Computed values

V14WCr (Cmmm) by r2SCAN meta-GGA → volume per atom 13 Å^3/atom
Na2Cd(SO4)2·2H2O (P2_1/c) by r2SCAN meta-GGA → stiffness matrix element C44 14.5 GPa, stiffness matrix element C55 31.9 GPa, stiffness matrix element C66 18.1 GPa, stiffness matrix element C15 -8.0 GPa, stiffness matrix element C25 0.6 GPa, stiffness matrix element C35 -2.6 GPa
Y2Rh4ZnGe3 (P-4m2) by r2SCAN meta-GGA → zz component of the Y electric-field-gradient tensor in its principal axis system 2.26 ×10²¹ V/m², Y-site field-gradient asymmetry parameter 0.08, zz component of the Zn electric-field-gradient tensor in its principal axis system -0.39 ×10²¹ V/m², Zn-site field-gradient asymmetry parameter 0.00, abs(C_Q) for Zn 1.15 MHz, highest NQR transition frequency for Zn 0.344 MHz
Ti3Ta2Mo (P-1) by r2SCAN meta-GGA → ρλ along the worst axis 14.0 ×10⁻¹⁶ Ω m²
Er3FeSi3 (C2/m) by r2SCAN meta-GGA → stiffness matrix element C46 3.4 GPa
NaAl(AsO4)F (C2/c) by r2SCAN meta-GGA → zz component of the Na electric-field-gradient tensor in its principal axis system 1.38 ×10²¹ V/m², Na-site field-gradient asymmetry parameter 0.25, abs(C_Q) for Na 3.47 MHz, highest NQR transition frequency for Na 1.75 MHz, zz component of the Al electric-field-gradient tensor in its principal axis system 1.69 ×10²¹ V/m², Al-site field-gradient asymmetry parameter 0.44
Na3Y3ZrS8 (R-3m) by r2SCAN shifted to the HSE06 gap → ordinary-ray index of refraction at a wavelength of 589 nm 2.48, real part of the refractive index for E ∥ c at 589 nm 2.27
ordered Sr0.5Ca0.5Zn (Fm-3m) by r2SCAN meta-GGA → density of states at the Fermi energy 0.70 per eV per atom